Simulation summary

Compound, Case, Theory, Remark, Result
reaction NiCp2* → Ni(Cp)* + (Cp)* on Ni/Si-terminated NiSi(111) precovered with 1.9 (Cp) per nm², lateral cell area: 1.54 nm², harmonic transition-state theory on RPBE//rev-vdW-DF2, "DFT didn't follow the whole path; may be too fast, as any rise to the separated fragments isn't counted", log10 of the forward rate constant in s⁻¹ (200 °C) -6.5; log10 of the forward rate constant in s⁻¹ (300 °C) -3.1; log10 of the forward rate constant in s⁻¹ (400 °C) -0.7
"NH₂/NH₃-terminated AlN(0001), with NH₂ on 3/4 and NH₃ on 1/4 of the topmost Al atoms", "reaction N-H* + Si(nPr)(OMe)3 → N-Si(nPr)(OMe)2* + MeOH (Si(nPr)(OMe)3 = trimethoxy(propyl)silane), slab cell with a surface area of 1.00 nm²", r2SCAN+rVV10, not checked against measurements; the polar slab has an unscreened field, "reaction energy (from the separated reactants to the adsorbed products) 0.24 eV; reaction energy (from the separated reactants to the separated products) 0.71 eV; reaction energy (from the separated reactants to the separated products, with the surface annealed) 0.50 eV; desorption energy of the gaseous product 0.47 eV"